First-principles data

## K2MgUTe4 (P2/m)
r2SCAN+rVV10 results
NN Mg–Te separation: 3.01 Å
NN U–Te separation: 3.05 Å
NN K–Te separation: 3.45 Å

## Na3YTi2Te6 (C2/m)
r2SCAN+rVV10 results
NN Ti–Te separation: 2.85 Å
NN Y–Te separation: 3.05 Å
NN Na–Te separation: 3.09 Å

## Y3Zn2Ga7 (Cmmm)
DFT (r2SCAN) results
NN Zn–Ga separation: 2.40 Å
NN Y–Ga separation: 2.94 Å

## Na3Au2Sn4 (C2/m)
DFT (r2SCAN) results
NN Au–Sn separation: 2.73 Å
NN Na–Au separation: 3.06 Å
NN Na–Sn separation: 3.18 Å

## Sc3SnN (Pm-3m)
DFT (r2SCAN) results
NN Sc–N separation: 2.22 Å
NN Sc–Sn separation: 3.14 Å

## BaAg2ZnAl (Imm2)
DFT (r2SCAN) results
NN Ag–Zn separation: 2.62 Å
NN Zn–Al separation: 2.69 Å
NN Ag–Al separation: 2.72 Å
NN Ba–Ag separation: 3.49 Å

## CoSb3(PO4)6 (P1)
r2SCAN+U results
NN P–O separation: 1.49 Å
NN Co–O separation: 1.95 Å
NN Sb–O separation: 1.95 Å

## Ca2Pt7GaAs3 (I-4m2)
DFT (r2SCAN) results
NN Pt–As separation: 2.37 Å
NN Pt–Ga separation: 2.77 Å
first-neighbor distance r(Pt–Pt): 2.77 Å
NN Ca–Pt separation: 3.08 Å

## Cu3MnSe2S2 (Cmm2)
DFT (r2SCAN) results
NN Mn–S separation: 2.19 Å
NN Cu–S separation: 2.27 Å
NN Mn–Se separation: 2.33 Å

## La10Os2Br15 (P-1)
r2SCAN+rVV10 results
NN La–Os separation: 2.74 Å
NN La–Br separation: 3.00 Å

## SrLaRh2In4 (Amm2)
DFT (r2SCAN) results
NN La–Rh separation: 2.70 Å
NN Rh–In separation: 2.77 Å
NN Sr–Rh separation: 2.88 Å

## C6H5BF2O2 (P21/c)
r2SCAN+rVV10 results
NN H–O separation: 0.97 Å
NN C–H separation: 1.08 Å
NN B–O separation: 1.36 Å
NN C–F separation: 1.36 Å
first-neighbor distance r(C–C): 1.38 Å

## CsGaO2 (Pbca)
DFT (r2SCAN) results
NN Ga–O separation: 1.84 Å
NN Cs–O separation: 3.04 Å

## C11H11ClN2O3 (P-1)
r2SCAN+rVV10 results
NN C–H separation: 1.08 Å
NN C–N separation: 1.30 Å
NN C–O separation: 1.33 Å
first-neighbor distance r(C–C): 1.39 Å
NN C–Cl separation: 1.79 Å

## Sc6MnBi2 (P-62m)
DFT (r2SCAN) results
NN Sc–Mn separation: 2.75 Å
NN Sc–Bi separation: 3.02 Å

## Mn13Fe3 (Amm2)
DFT (r2SCAN) results
first-neighbor distance r(Fe–Fe): 2.42 Å
NN Mn–Fe separation: 2.54 Å
first-neighbor distance r(Mn–Mn): 2.60 Å

## Sr2Pd4SnSi3 (P-4m2)
DFT (r2SCAN) results
NN Pd–Si separation: 2.47 Å
NN Pd–Sn separation: 2.65 Å
NN Sr–Pd separation: 3.28 Å

## CaMg4Zn2 (R-3m)
DFT (r2SCAN) results
NN Mg–Zn separation: 2.74 Å
NN Ca–Zn separation: 3.33 Å

## Ra2HgSb2 (Ibam)
r2SCAN+rVV10 results
NN Hg–Sb separation: 2.96 Å
NN Ra–Hg separation: 3.50 Å

## VCoNiAl (F-43m)
DFT (r2SCAN) results
NN Co–Al separation: 2.50 Å
NN V–Co separation: 2.50 Å
NN V–Ni separation: 2.50 Å

## Ba4Al3TiO4(PO4)4F4 (P-1)
DFT (r2SCAN) results
NN P–O separation: 1.52 Å
NN Al–F separation: 1.80 Å
NN Al–O separation: 1.86 Å
NN Ti–O separation: 1.89 Å
NN Ba–F separation: 2.67 Å

## Y4InSnN (Cmcm)
DFT (r2SCAN) results
NN Y–N separation: 2.35 Å
NN Y–In separation: 3.18 Å
NN Y–Sn separation: 3.19 Å

## BaFe2H6 (P6/mmm)
DFT (r2SCAN) results
NN Fe–H separation: 1.70 Å
NN Ba–H separation: 2.73 Å

## Ti4Ir2Zn3 (C2/m)
DFT (r2SCAN) results
first-neighbor distance r(Zn–Zn): 2.48 Å
NN Ti–Ir separation: 2.55 Å
NN Ti–Zn separation: 2.67 Å

## Fe11Ti5O24 (P1)
r2SCAN+U results
NN Ti–O separation: 1.84 Å
NN Fe–O separation: 1.94 Å

## Ca3Mg3Zn2 (P-62m)
DFT (r2SCAN) results
NN Mg–Zn separation: 3.06 Å
NN Ca–Zn separation: 3.11 Å

## Rb2Gd4Ag4S9 (C2/m)
DFT (r2SCAN) results
NN Ag–S separation: 2.51 Å
NN Gd–S separation: 2.77 Å
NN Rb–S separation: 3.30 Å

## Mo3NiRh4 (I4/mmm)
DFT (r2SCAN) results
NN Mo–Rh separation: 2.65 Å
NN Ni–Rh separation: 2.65 Å

## RbLiBaCl4 (P21/m)
r2SCAN+rVV10 results
NN Li–Cl separation: 2.30 Å
NN Ba–Cl separation: 3.10 Å
NN Rb–Cl separation: 3.21 Å

## Cu3ZnGe (P-1)
DFT (r2SCAN) results
NN Cu–Ge separation: 2.46 Å
NN Cu–Zn separation: 2.50 Å

## Zr6Ru5Cu (Immm)
DFT (r2SCAN) results
NN Zr–Cu separation: 2.82 Å
NN Zr–Ru separation: 2.82 Å

## silver phosphate (Pmn21)
DFT (r2SCAN) results
NN P–O separation: 1.54 Å
NN Ag–O separation: 2.31 Å